Calculated properties

1. bare Mo(110) versus bare amorphous HfO2, initial uptake of MoCl5 after the inhibitor (dimethylamino)trimethylsilane (100 Pa; a layer with a one-molecule gap in each cell wherever it stays, which leaves bare HfO2 with none), precursor pressure of 10 Pa: transition-state theory on rev-vdW-DF2//r2SCAN+rVV10 (no better than guessing on published processes) (remark: this method missed its lab check on sticking probabilities; first steps on ideal surfaces, not a film's selectivity; one patch of a glass that a learned potential made; this approach missed its lab check on selectivity; uptake on Mo(110) may be too high; uptake on bare HfO2 may be too high) log10 of the uptake rate on Mo(110) over that on bare HfO2 (250 °C) 0.0, log10 of the uptake rate on Mo(110) over that on bare HfO2 (400 °C) 0.0, log10 of the uptake rate on Mo(110) over that on bare HfO2 (550 °C) 0.0